Calculated properties

DFT-PBEsol predicts that VNbO4 (space group P2_1) (+3% strain applied along the [100] axis) has a volume of 10.9 Å³/atom.

DFT-PBEsol predicts that CdHgZnS3 (space group P3m1) has a theoretical smallest direct gap of 0.474 eV.

PET-OMat-S (machine-learned potential) gives TaMoS3Se (space group P3m1) (remark: doubtful: it includes the strain energy of another functional's geometry) a formation energy of -0.89 eV/atom.

DFT-PBE predicts that HfSiC2 (space group R3m) (at 9 GPa) (remark: without LO-TO splitting) has a highest zone-center phonon of 816 cm-1.